Calculations on a freestanding ZrO2 membrane with (010) faces and 8 cation layers, derived from the centrosymmetric Pbcn polymorph (hkl relative to a 5.0 Å × 5.6 Å × 5.2 Å cell, unpassivated) with r2SCAN+rVV10 (remark: not checked against measurements; the Pbcn crystal isn't quite a minimum; it may have no barrier to the lower form; only metastable; the k-mesh can miss a band edge) yield an EA (bulk band edge, mean of both faces) of 0.08 eV.
Calculations on a free-standing (111) slab of polar orthorhombic (Pca21) Hf0.5Zr0.5O2 with 2 cation layers (P ∥ c, alternating Hf/Zr planes, 4 H2O(ads) per face and 1 H⁺ moved (P+ face → P− face) per 45 Å²) with HSE06 on r2SCAN+rVV10 geometries (remark: not checked against measurements; some molecules are loosely bound and turn easily; sensitive to the arrangement of H; the k-mesh can miss a band edge) yield an electron affinity of the P− face measured from the bulk E_C of 0.44 eV.
Calculations on a freestanding (111)-oriented film of R3-phase HfO2 (5 cation layers thick) (indexed to 5.1 Å × 5.1 Å × 5.1 Å, 4 H2O on each surface per 44 Å² of cell area, surfaces labelled according to the as-cut polarization) with one-shot HSE06 on r2SCAN+rVV10 orbitals and geometries (remark: not checked against measurements; the film left that phase as it relaxed, and what it became depends on the search; some molecules are loosely bound and turn easily; sensitive to the arrangement of H; the k-mesh can miss a band edge) yield an electron affinity (positive polarization face) of 1.24 eV and a calculated energy band gap (counting any surface states) of 6.4 eV.